TaSi3C4 (space group P3m1) by DFT-r2SCAN (remark: doubtful: it includes the strain energy of another functional's geometry) → formation energy from the elements -0.13 eV/atom
ScSbSe₂Te (space group R3m, no. 160) by DFT (LDA) (remark: doubtful: it includes the strain energy of another functional's geometry) → formation energy from the elements -0.85 eV/atom
Ca₂PbSnO₆ (space group C2/m, no. 12) by LAK (remark: doubtful: it includes the strain energy of another functional's geometry) → formation energy from the elements -2.23 eV/atom
Zr4TiN5 (space group R-3m) by DFT-PBEsol → formation energy from the elements -1.94 eV/atom
WReS4 (space group Cm), sheet, 1 layer by MACE-MPA-0 (machine-learned potential) (remark: doubtful: it includes the strain energy of another functional's geometry) → formation energy from the elements -0.60 eV/atom
AgBa₃N (space group P6₃/mmc, no. 194) by PET-OMAD-S (machine-learned potential) → formation energy from the elements -0.30 eV/atom
Hf2SiGeO8 (space group Immm) by DFT-PBE (remark: doubtful: it includes the strain energy of another functional's geometry) → formation energy from the elements -2.71 eV/atom
Ga₃AlP₄ (space group I4̄2m, no. 121) by r²SCAN+D3(BJ) (remark: doubtful: it includes the strain energy of another functional's geometry) → formation energy from the elements -0.56 eV/atom
barium disulfide (space group C2/c, no. 15) by PBE+D3 → formation energy from the elements -1.54 eV/atom
Ca₄ClF₇ (space group P4̄3m, no. 215) by DFT-PBEsol → formation energy from the elements -3.68 eV/atom
TiMoN₂ (space group P6̄m2, no. 187) by DFT-PBE (remark: doubtful: it includes the strain energy of another functional's geometry) → formation energy from the elements -1.10 eV/atom
antifluorite lithium sulfide by DFT (LDA) (remark: doubtful: it includes the strain energy of another functional's geometry) → formation energy from the elements -1.46 eV/atom; vs experimental value: formation enthalpy = -441.4 kJ/mol (298.15 K)